DFT results

tetragonal NiTiGe in P4/nmm / MACE-MPA-0 (machine-learned potential) / elastic tensor component C44 55.25 GPa / Poisson's ratio (Voigt–Reuss–Hill average) 0.339 / polycrystalline P-wave velocity 5.540 km s⁻¹ / shear sound speed (polycrystalline) 2.734 km s⁻¹ / elastic Debye temperature θ_D 377.7 K
trigonal SnInAgCu in P3m1, +3% (10-10) biaxial strain, out-of-plane dimension fixed / PBEsol / average DOS within approximately ±0.2 eV of the Fermi level 0.395 states/eV per atom / average band velocity magnitude at E_F 9.281 10⁵ m/s / energy relative to the unstrained structure 15.96 meV atom⁻¹ / mean in-plane normal stress in the tension-positive convention 4.019 GPa
monoclinic Zn2CdMg3O6 in Cm, +2.4% (001) biaxial strain, out-of-plane dimension fixed / PBEsol / computed direct band gap 1.449 eV
orthorhombic SnF2Br2 in Cmmm, biaxially strained by -2.4% in the (010) plane / r2SCAN+D3(BJ) / cell volume per atom 26.4 Å³/atom